BEEF-vdW predicts that a neutral native Bi interstitial in Sn3SbBi3 (space group No. 2) (supercell size: 28 atoms) has an electronic DOS in a window of about ±0.4 eV centered on the Fermi energy of 0.530 states/eV per atom.
r2SCAN meta-GGA gives an Au substitutional on Zn in La6CoZn2 intermetallic (space group No. 189) (on 1 of 6 sublattice sites) a unit-cell parameter a of 8.763 Å, a lattice parameter c of 3.840 Å, a doped-site bond distance d_avg, averaged over the 11 nearest neighbours of 3.435 Å and a ΔV_atom/V_atom of 0.130 %.
HSE06 hybrid DFT gives the (100) face of Pt2Al intermetallic (space group No. 62) (5.4 Å thick layer) an electronic DOS in a window of about ±0.2 eV centered on the Fermi energy of 0.342 states/eV per atom.
DD-RSH-CAM gives a Pb substitutional on Bi in BiTlF6 (bismuth thallium fluoride) (space group No. 148) (on 1 of 4 sublattice sites) a calculated energy of the lowest unoccupied state relative to the highest occupied state of 2.864 eV, a total magnetic moment per cell of 1 μB and a largest on-site spin moment of 0.455 μB.
HSEsol predicts that the (110) surface of Ti8Ta (space group I4/mmm) (12.2 Å film) has an electronic DOS in a window of about ±0.2 eV centered on the Fermi energy of 1.487 states/eV per atom.
GGA-PBEsol predicts that the neutral N vacancy (6-fold site) in Hf3Zr3TiN8 (hafnium zirconium titanium nitride) (space group No. 166) (60-site supercell, all Δμ = 0 relative to the elemental phases) (remark: doubtful) has an E_form of 4.10 eV.
vdW-DF2 gives a Ni substitutional on Fe in iron dinitride (FeN2) (space group No. 58) (on 1 of 8 sublattice sites) a substitution energy of 0.30 eV.
HSE06 hybrid DFT predicts that the neutral Cu vacancy in MgSc4Ir2Cu intermetallic (space group No. 166) (32-site supercell, all Δμ = 0 relative to the elemental phases) (remark: doubtful: it includes the strain energy of another functional's geometry) has an E_form of 0.56 eV.